Calculated properties

When a Zr substitutional on Hf (Zr_{Hf}) (11-fold site) in Hf2Ge (P-62m) (sublattice concentration 1/18) is calculated with r2SCAN+SOC, the density of states within about 0.4 eV of the Fermi energy is 0.470 states/eV per atom.
When NbTi5Si6 (Immm) is calculated with optB88-vdW, the density of states within about 0.4 eV of the Fermi energy is 0.601 states/eV per atom.
When a neutral P-site vacancy (V_{P}) (site 1 of 2) in Sc4P3Te (P6_3/mmc) (48-atom simulation cell) is calculated with DFT-r2SCAN, the density of states within about 0.4 eV of the Fermi energy is 0.327 states/eV per atom.
We ran r2SCAN+rVV10 on MoCo2Al (P4/mmm) and found that its density of states within about 0.4 eV of the Fermi energy is 0.504 states/eV per atom.
When a Sn substitutional on Al (Sn_{Al}) in Rh4Al (I4/m) (25% Sn substitution) is calculated with r2SCAN+D3(BJ), the density of states within about 0.4 eV of the Fermi energy is 0.911 states/eV per atom.
When an In substitutional on Ti (In_{Ti}) in Ti2GaN MAX phase (25% In substitution) is calculated with DFT-r2SCAN, the density of states within about 0.4 eV of the Fermi energy is 0.390 states/eV per atom.
When Mg2Pd8Zn (P4/mmm) is calculated with r2SCAN+SOC, the density of states within about 0.4 eV of the Fermi energy is 0.684 states/eV per atom.
When Au8AgZn6 (R-3) is calculated with HSE12s, the density of states within about 0.4 eV of the Fermi energy is 0.240 states/eV per atom.
When Cr substituting for Pd in PdSe2 (Pa-3) (1 in 8) is calculated with AM05+SOC, the density of states within about 0.4 eV of the Fermi energy is 0.594 states/eV per atom, the total spin magnetic moment of the cell is 2.419 Bohr magnetons, the largest local spin magnetic moment μ_spin is 2.685 Bohr magnetons and the magnitude of the largest atomic orbital magnetic moment is 0.007 Bohr magnetons.
When RuPd7 (Fm-3m) is calculated with DFT-HSE06, the density of states within about 0.4 eV of the Fermi energy is 1.099 states/eV per atom.
When a Ge substitutional on Ga (Ge_{Ga}) in ScPtGa (P31m) (sublattice concentration 1/9) is calculated with DFT-PBEsol, the density of states within about 0.4 eV of the Fermi energy is 0.535 states/eV per atom.
When NbVN2 (P-6m2) is calculated with mBEEF, the density of states within about 0.4 eV of the Fermi energy is 0.321 states/eV per atom.
When a neutral O-site vacancy (V_{O}) (site 1 of 3) in Sr2CaNbO6 (P2_1/c) (40-atom simulation cell) is calculated with BEEF-vdW, the density of states within about 0.4 eV of the Fermi energy is 0.772 states/eV per atom.
We ran DFT-HSE06 on Pd3In (Pm-3m) and found that its density of states within about 0.4 eV of the Fermi energy is 0.513 states/eV per atom.
We ran DFT (LDA) on TiVInC (P6_3mc) and found that its density of states within about 0.4 eV of the Fermi energy is 0.563 states/eV per atom.
When Ni6BSi2 (P31m) is calculated with DFT-HSE06, the density of states within about 0.4 eV of the Fermi energy is 0.286 states/eV per atom.